RPBE run on Al2ZnTi (P4/mmm, No. 123), (1 1 1) surface finished: DFT-RPBE adsorption energy E_ads of N = -1.35 eV
RPBE run on CoWB (Pnma, No. 62), (1 1 2) surface, slab: large finished: DFT-RPBE adsorption energy E_ads of N = -1.33 eV
RPBE run on Ni4Nb5P4 (I4/m, No. 87) (remark: −1.56 eV and −1.41 eV on other faces) finished: DFT-RPBE adsorption energy E_ads of N = -1.65 eV
RPBE run on CoMn (P4/mmm, No. 123), (1 0 1) surface, slab: large finished: DFT-RPBE adsorption energy E_ads of N = -1.03 eV, DFT-RPBE adsorption energy E_ads of O = -0.92 eV, RPBE adsorption energy of N relative to that of O = -0.112 eV
RPBE run on Zr4PSe5 (C2/m, No. 12), (1 0 0) surface finished: DFT-RPBE adsorption energy E_ads of N = 1.09 eV
RPBE run on GaMo2C MAX phase, (10-10) surface, slab: large finished: DFT-RPBE adsorption energy E_ads of N = -0.34 eV, DFT-RPBE adsorption energy E_ads of O = -0.56 eV, RPBE adsorption energy of N relative to that of O = 0.216 eV
RPBE run on Ni7Si3 (C2/m, No. 12) finished: DFT-RPBE adsorption energy E_ads of N = 0.35 eV
RPBE run on CoFe4Ge2 (R-3m, No. 166), (0001) surface finished: DFT-RPBE adsorption energy E_ads of N = 0.71 eV
RPBE run on In4CoLa (Cmcm, No. 63), (1 1 2) surface finished: DFT-RPBE adsorption energy E_ads of N = -0.57 eV
RPBE run on ZnPrGe (P6_3/mmc, No. 194), (10-14) surface finished: DFT-RPBE adsorption energy E_ads of N = -0.69 eV
RPBE run on GaNi2Y2 (Immm, No. 71), (0 0 1) surface finished: DFT-RPBE adsorption energy E_ads of N = -1.13 eV
RPBE run on AlNi2Er2 (Immm, No. 71), (0 0 1) surface finished: DFT-RPBE adsorption energy E_ads of N = -1.03 eV